Task: estimate the DFT (r2SCAN) result for Rb2MnCrS4 in #70.
Answer: antiferromagnetic transition temperature 19 K, mean-field estimate of the ordering temperature 231 K, Weiss temperature -54 K and magnon bandwidth 60 meV

Q: What does DFT (r2SCAN) give for Sc2MgZr in #99?
A: The antiferromagnetic transition temperature is 138 K, the mean-field estimate of the ordering temperature is 299 K and the Weiss temperature is 272 K.

Task: estimate the DFT (r2SCAN) result for ZrFe2Si2 in #139.
Answer: antiferromagnetic transition temperature 1170 K and maximum magnon velocity 21 km/s

Task: estimate the DFT (r2SCAN) result for Y2MnCo2 in #71.
Answer: antiferromagnetic transition temperature 318 K and Weiss temperature 6.5 K

Task: estimate the DFT (r2SCAN) result for Y2CoAgC in P4/mmm (remark: The state that began with all its spins parallel has lost its moments, and lies 36 meV per spin above this order in r2SCAN, which is far less than parallel spins do in the model. So its spins don't follow the model, and none of these values can be relied on).
Answer: antiferromagnetic transition temperature 304 K, Weiss temperature -419 K and magnon velocity (minimum) 120 km/s

Q: What does r²SCAN+U give for Cu2Sc2Ge4O13 in P21/m?
A: The antiferromagnetic transition temperature is 3.3 K.

Q: What does DFT (r2SCAN) give for ScFeGa5 in P4/mmm?
A: The antiferromagnetic transition temperature is 884 K, the Weiss temperature is -447 K and the maximum magnon velocity is 170 km/s.